Computed values

r²SCAN run on bare m-HfO₂(1̄11) surface with HCl added (3.1 per nm²), recoil ejection of HfCl from the surface, HfCl launched as a whole along the outward normal, its Hf having 5 bonds to surface O and lying 2.47 Å below the outermost atom, 1.31 nm² surface cell, T = 0 K finished: mean length of its Hf-O bonds to the surface (before the kick) = 2.08 Å, Hf-Cl bond length within the group (before the kick) = 2.50 Å, total Bader charge of the group (before the kick) = 1.88 e, Bader charge of the kicked Hf (before the kick) = 2.57 e, mean Bader charge of the O bonded to it (before the kick) = -1.30 e